Computed values

According to PBE, Ga<sub>3</sub>AlN<sub>2</sub>P<sub>2</sub> in P3m1 (ε<sub>biax</sub> = +2% in the (11-20) plane, all other strains zero) has an electronic density of states near the Fermi level (within about 0.2 eV) of 0.093 states/eV per atom.
At the vdW-DF-cx level, NiSi2 in Fm-3m shows an electronic density of states near the Fermi level (within about 0.2 eV) of 0.297 states/eV per atom and a mean carrier speed at the Fermi energy of 6.965 10⁵ m/s.
According to PBE, ZrCoH3 in Cmcm has an electronic density of states near the Fermi level (within about 0.2 eV) of 0.369 states/eV per atom, a spin polarization P close to the Fermi level of 1.47 % and a highest spin magnetic moment among all atomic sites of 0.658 μB.
According to r2SCAN, PdPtGeSi in Pm (on the lattice of PdNiGeSi) has an electronic density of states near the Fermi level (within about 0.2 eV) of 0.242 states/eV per atom.